Computed values

We ran PBE+U on FeNi3Ge2O8 (P21/c) and found that its cell parameter a is 4.996 angstrom, its cell parameter along the b axis is 10.38 angstrom, its lattice parameter c is 7.824 angstrom and its β angle of the conventional unit cell is 129.4 deg.

When Ti3Bi (P63/mmc) (-1% biaxial strain in the (0001) plane) is calculated with PBE, the cell parameter a is 5.941 angstrom, the lattice parameter c is 4.872 angstrom, the volumetric mass density is 7.863 g/cm³, the average distance from each atom to its closest neighbor is 2.864 angstrom, the shortest Ti–neighbor distance in the first coordination shell is 2.828 angstrom and the largest Ti–ligand distance in the first coordination shell is 3.114 angstrom.